Simulation summary

When Au1 Pd3 Sn2 in P3̄m1 (uniaxial strain ε = +1% along [11̄00]) is calculated with PBEsol, the lattice parameter along the a axis is 4.573 Å, the c is 5.689 Å, the density is 12.25 g cm⁻³, the average nearest-neighbor distance ⟨dNN⟩ is 2.720 Å, the minimum first-shell coordination distance d_min of Sn is 2.658 Å and the largest Sn–ligand distance in the first coordination shell is 3.139 Å.
We ran PBEsol on ordered Hf₀.₂₅Zr₀.₂₅Ti₀.₅O₂ in C222 (uniaxial strain ε = +2.4% along [001]) and found that its lattice parameter along the a axis is 5.430 Å, its lattice parameter b is 10.00 Å, its c is 5.627 Å, its density is 5.361 g cm⁻³, its average nearest-neighbor distance ⟨dNN⟩ is 1.980 Å and its minimum first-shell coordination distance d_min of Zr is 2.033 Å.
When Cd2SSe in P3m1 is calculated with PBEsol, the lattice parameter along the a axis is 4.215 Å, the c is 20.66 Å, the density is 5.263 g cm⁻³, the average nearest-neighbor distance ⟨dNN⟩ is 2.567 Å, the minimum first-shell coordination distance d_min of Cd is 2.525 Å and the largest Cd–ligand distance in the first coordination shell is 2.639 Å.
We ran PBE on O6 Ru1 Sn1 Sr2 in C2/m (uniaxial strain ε = +3% along [001]) and found that its lattice parameter along the a axis is 9.883 Å, its lattice parameter b is 5.624 Å, its c is 5.944 Å, its density is 6.115 g cm⁻³, its average nearest-neighbor distance ⟨dNN⟩ is 2.133 Å and its minimum first-shell coordination distance d_min of Sn is 2.076 Å.
When CrSe2 in P63/mmc (-2% biaxial strain in the (0001) plane) is calculated with rev-vdW-DF2, the lattice parameter along the a axis is 3.131 Å, the c is 12.89 Å, the density is 6.371 g cm⁻³, the average nearest-neighbor distance ⟨dNN⟩ is 2.408 Å, the minimum first-shell coordination distance d_min of Cr is 2.408 Å and the largest Cr–ligand distance in the first coordination shell is 2.408 Å.
When Fe2 Ni4 Pd1 Pt1 in Pmmm (under biaxial strain of -1% in the (001) plane) is calculated with PBEsol, the lattice parameter along the a axis is 3.575 Å, the lattice parameter b is 3.591 Å, the c is 7.330 Å, the density is 11.44 g cm⁻³, the average nearest-neighbor distance ⟨dNN⟩ is 2.533 Å and the minimum first-shell coordination distance d_min of Fe is 2.533 Å.
We ran r2SCAN on Mg5 S6 Zn1 in C2/m and found that its lattice parameter along the a axis is 19.00 Å, its lattice parameter b is 3.657 Å, its c is 6.337 Å, its density is 3.034 g cm⁻³, its average nearest-neighbor distance ⟨dNN⟩ is 2.575 Å and its cell angle beta (conventional cell) is 109.4 degrees.
When ordered Hf₀.₂₅Zr₀.₇₅Se₂ in C2/m (uniaxial strain ε = -1.2% along [100]) is calculated with r2SCAN, the lattice parameter along the a axis is 16.07 Å, the lattice parameter b is 3.868 Å, the c is 12.11 Å, the density is 5.800 g cm⁻³, the average nearest-neighbor distance ⟨dNN⟩ is 2.674 Å and the minimum first-shell coordination distance d_min of Zr is 2.676 Å.